When La4P3Se (Cmmm) is calculated with r2SCAN+rVV10, the mean interband ε″ (800–2500 nm) is 0.54. We ran r²SCAN on NaPb3 (Pm-3m) and found that its C<sub>11</sub> is 43.9 GPa, its C<sub>12</sub> is 33.8 GPa and its C<sub>44</sub> is 12.4 GPa. We ran r²SCAN on beta-strontium orthosilicate and found that its K<sub>0</sub> is 92 GPa. When Sn<sub>2</sub>CaS<sub>4</sub> (Pnma, No. 62) is calculated with r2SCAN+rVV10, the ⟨V<sub>Bader</sub>⟩(Ca) is 13.9 Å3, the ⟨V<sub>Bader</sub>⟩(Sn) is 20.9 Å3 and the ⟨V<sub>Bader</sub>⟩(S) is 33.4 Å3. We ran r2SCAN shifted to the HSE06 gap + SOC on CdBiI (P2<sub>1</sub>/m, No. 11) and found that its calculated onset energy in excess of the band gap E<sub>g</sub> is 0.07 eV, its energy at which direct absorption first reaches 10 per micrometre is 1.29 eV, its absorption coefficient at 589 nm from direct transitions is 22 per μm and its photovoltaic efficiency limit of a 0.5 μm film from direct optical transitions is 24.5 %. We ran r²SCAN on SrPtZn6 (P4/mmm) and found that its real part of the dielectric constant at a wavelength of 633 nm is -19 and its imaginary part of the dielectric constant at a wavelength of 633 nm is 14. We ran r2SCAN+rVV10 on Sr12As5N2 (C2/m) and found that its ⟨V<sub>Bader</sub>⟩(Sr) is 25.2 Å3, its ⟨V<sub>Bader</sub>⟩(As) is 54.1 Å3 and its ⟨V<sub>Bader</sub>⟩(N) is 23.7 Å3. We ran r²SCAN on Pt<sub>6</sub>Mn<sub>2</sub>B (Fm-3m, No. 225) and found that its nearest-neighbour Pt–B distance is 2.08 angstrom and its nearest-neighbour Mn–Pt distance is 2.85 angstrom. When Ni<sub>2</sub>MnLa (R-3m, No. 166) is calculated with r²SCAN, the nearest-neighbour Mn–Ni distance is 2.46 angstrom and the nearest-neighbour La–Ni distance is 2.84 angstrom. When Rh<sub>5</sub>MnB<sub>2</sub> (Immm, No. 71) is calculated with r²SCAN (remark: metallic, and in good metals electrons carry most of the heat), the bulk-to-shear modulus ratio is 2.55, the speed of sound (longitudinal) is 5.80 km s⁻¹, the shear-wave speed c<sub>s</sub> is 2.94 km s⁻¹, the Debye velocity is 3.30 km s⁻¹, the Debye temp. is 426 K and the κ<sub>L</sub>,min is 1.2 W/(m K). When Os<sub>3</sub>CoY<sub>2</sub> (R-3m, No. 166) is calculated with r²SCAN, the ΔH<sub>f</sub> is -0.3 eV atom⁻¹. When Ca2NiIr (R3m) is calculated with r2SCAN+rVV10, the nearest-neighbour Ni–Ir distance is 2.36 angstrom, the nearest-neighbour Ca–Ir distance is 2.98 angstrom and the nearest-neighbour Ca–Ni distance is 2.98 angstrom. We ran r²SCAN on LiCu2BP2O8(OH)2 (P212121) and found that its hole effective mass along [100] is 15 m₀ and its hole effective mass along b is 50 m₀. We ran r²SCAN on CdGeO<sub>3</sub> (cadmium metagermanate) (C2/c, No. 15) and found that its pressure coefficient of the band gap dE_g/dP is 11.8 meV/GPa, its calculated dE_g/d ln V is -1.20 eV and its hydrostatic bulk modulus is 102 GPa. When FeMn<sub>2</sub>MgC (P4/mmm, No. 123) is calculated with r²SCAN, the abs(C<sub>Q</sub>) for Mn is 76.5 MHz, the frequency of the uppermost Mn NQR line is 22.9 MHz, the EFG tensor eigenvalue V<sub>zz</sub> for Fe is -8.56 ×10²¹ V/m², the η of the EFG at Fe is 0.16, the EFG tensor eigenvalue V<sub>zz</sub> for C is -0.52 ×10²¹ V/m² and the η of the EFG at C is 0.85. We ran r²SCAN on Zn<sub>2</sub>Ir<sub>3</sub>Ba (P6/mmm, No. 191) and found that its reflectance at 450 nm is 64 %, its reflectance at 550 nm is 65 %, its reflectance at 633 nm is 66 % and its reflectance at 650 nm is 67 %. We ran r²SCAN on Ta<sub>2</sub>MgPb<sub>3</sub>O<sub>9</sub> (P-3m1, No. 164) and found that its average Bader charge of Pb is 1.44 e, its average Bader charge of Mg is 1.77 e, its average Bader charge of Ta is 2.99 e and its average Bader charge of O is -1.34 e. We ran r2SCAN+rVV10 on InSn2Bi (Fm-3m) and found that its electronic density of states at the Fermi level N(E<sub>F</sub>) is 0.71 per eV per atom. We ran r²SCAN on Ag3Sb (Pmm2) and found that its silver 4d density of states at the Fermi energy per eV per silver atom is 0.045, its antimony 5s density of states at the Fermi energy per eV per antimony atom is 0.047 and its antimony 5p density of states at the Fermi energy per eV per antimony atom is 0.48. We ran r²SCAN on Mg5Sb4 (Cmce) and found that its crystallographic density D<sub>x</sub> is 4.52 g cm⁻³. We ran r²SCAN on Ga4As3N (P-43m) and found that its α<sub>s</sub> (opaque sample) is 70 %, its luminous transmittance of a 10 nm thick film is 64 % and its mean interband ε″ (800–2500 nm) is 2.9. We ran r²SCAN on ordered Ti<sub>2</sub>Sn<sub>0.5</sub>Si<sub>0.5</sub>N (P-6m2, No. 187) and found that its DOS at E<sub>F</sub> with SOC is 0.52 per eV per atom. When AgVO<sub>3</sub> (silver metavanadate) (P2<sub>1</sub>/m, No. 11) is calculated with r2SCAN shifted to the HSE06 gap, the zero-frequency electronic refractive index is 2.23, the optical permittivity ε<sub>opt</sub> is 4.99, the n at 589 nm is 2.38, the double refraction at long wavelengths is 0.347, the birefringence Δn at 589 nm is 0.464 and the Abbe number V<sub>d</sub> is 9.4. We ran r2SCAN+rVV10 on TiInCoTe<sub>3</sub> (P2<sub>1</sub>/m, No. 11) and found that its energy separation to the next valence band of the same spin is 0.06 eV. When Mn<sub>3</sub>Ti<sub>2</sub>Si (P6<sub>3</sub>/mmc, No. 194) is calculated with r²SCAN, the ratio of absorption cross-section to particle volume for a small sphere suspended in water at wavelengths of 400 to 700 nm is 12 μm²/μm³ and the ratio of absorption cross-section to particle volume for a small sphere suspended in water at wavelengths of 700 to 1350 nm is 3.7 μm²/μm³. When Sn<sub>3</sub>PdRh<sub>2</sub>La<sub>3</sub> (P-62m, No. 189) is calculated with r²SCAN, the electronic density of states at the Fermi level N(E<sub>F</sub>) is 0.49 per eV per atom. When Sn<sub>3</sub>Ti<sub>5</sub>As (P6<sub>3</sub>/mcm, No. 193) is calculated with r²SCAN, the calculated band gap is 0.0 eV. When BaNiSe<sub>2</sub>O<sub>8</sub> (R-3, No. 148) is calculated with r2SCAN+U, the effective density of states in the valence band at 300 K is 4.1e+20 cm⁻³, the energy separation to the next valence band of the same spin is 0.00 eV and the depth of the opposite-spin valence-band top below the VBM is 0.20 eV. When TlGeSbSe<sub>3</sub> (P2<sub>1</sub>/m, No. 11) is calculated with r2SCAN+rVV10, the ΔH<sub>f</sub> is -0.3 eV atom⁻¹. When GaCuTa<sub>4</sub>C<sub>2</sub> (P-6m2, No. 187) is calculated with r²SCAN, the Ta 5d orbital occupancy per atom is 3.9, the occupied Ta 5d band center relative to the Fermi level is -3.58 eV, the Cu 3d orbital occupancy per atom is 9.6, the occupied Cu 3d band center relative to the Fermi level is -3.31 eV, the Ga 4s orbital occupancy per atom is 1.1 and the occupied Ga 4s band center relative to the Fermi level is -7.02 eV. We ran r2SCAN+rVV10 shifted to the HSE06 gap on C<sub>7</sub>H<sub>9</sub>BrCuN (C2/c, No. 15) and found that its calculated onset energy in excess of the band gap E<sub>g</sub> is 0.33 eV, its energy at which direct absorption first reaches 10 per micrometre is 3.85 eV, its absorption coefficient at 589 nm from direct transitions is 0.00 per μm and its photovoltaic efficiency limit of a 0.5 μm film from direct optical transitions is 4.2 %. When PuNaK<sub>2</sub>O<sub>5</sub> (Immm, No. 71) is calculated with r2SCAN shifted to the HSE06 gap, the zero-frequency electronic refractive index is 1.91, the optical permittivity ε<sub>opt</sub> is 3.65, the n at 589 nm is 2.00, the double refraction at long wavelengths is 0.024, the birefringence Δn at 589 nm is 0.021 and the Abbe number V<sub>d</sub> is 13.